First-principles data

r2SCAN+rVV10 predicts that 3R-stacked bilayer MoSe₂ (AbA BcB) (anions in capital letters, lowest plane first, gate-doped equally from both sides, carrier distribution at 300 K, atoms not allowed to move) (remark: not checked against measurements; rough if the carriers fill a light pocket) has a Fermi-level offset E_F − E_v at a p-type sheet carrier concentration of 3×10¹³ cm⁻² of -51 meV, a Fermi-level offset E_F − E_v at a p-type sheet carrier concentration of 1×10¹³ cm⁻² of 1 meV, a Fermi-level offset E_F − E_v at a p-type sheet carrier concentration of 0.3×10¹³ cm⁻² of 39 meV, an E_F relative to the CBM (n_s = 0.3×10¹³ cm⁻²) of -64 meV, an E_F relative to the CBM (n_s = 1×10¹³ cm⁻²) of -37 meV and an E_F relative to the CBM (n_s = 3×10¹³ cm⁻²) of -14 meV.